DFT results

Within DFT (PBEsol), Pb<sub>2</sub>ZrTiO<sub>6</sub> in Pmm2 ((010)-plane biaxial strain: +1%) is found to have a strain energy E<sub>s</sub> of 1.582 meV atom⁻¹ and a direction-averaged in-plane stress σ<sub>ip</sub> (positive for tension) of 1.816 GPa.
Ge<sub>7</sub>Si in P3m1 ((0001)-plane biaxial strain: +0.5%) was studied in DFT (r2SCAN) (remark: doubtful: so small a gap may close between the k-points), where its calculated energy gap equals 0.09 eV.
Within DFT (PBE), Mo<sub>2</sub>Ti<sub>2</sub>Si<sub>3</sub>Ge in Pm is found to have a DOS within ~0.2 eV of E<sub>F</sub> of 0.487 states/eV per atom.
Ta<sub>3</sub>BiN<sub>4</sub>O<sub>4</sub> in Cm was studied in rSCAN (remark: doubtful: it includes the strain energy of another functional's geometry), where its ΔH<sub>f</sub> equals -1.52 eV per atom.
Within MACE-MPA-0 (machine-learned potential), AgAuGa<sub>2</sub>O<sub>4</sub> in P-6m2 is found to have a ΔH<sub>f</sub> of -1.33 eV per atom.
Within DFT (PBEsol), TiSiC<sub>2</sub> in P3m1 is found to have a crystallographic density D<sub>x</sub> of 3.583 g/cm^3, an average nearest-neighbor distance of 1.930 Å, an a-axis lattice constant of 3.191 Å, a lattice parameter c of 10.51 Å and a mean bond length between the Ti site and its 4 nearest neighbours of 2.002 Å.
Within MACE-MPA-0+D3(BJ) (machine-learned potential), c-Na<sub>3</sub>SbS<sub>4</sub> (ε_[111] = +2%, uniaxial) is found to have a strain energy E<sub>s</sub> of 0.327 meV atom⁻¹ and a uniaxial normal stress (compression negative) of 0.187 GPa.
Fe<sub>3</sub>Co<sub>4</sub>Ni<sub>5</sub> in Pmm2 ([001]–[010] shear strain: +1.8%) was studied in SevenNet-l3i5 (machine-learned potential), where its strain energy E<sub>s</sub> equals 1.556 meV atom⁻¹ and its τ equals 2.524 GPa.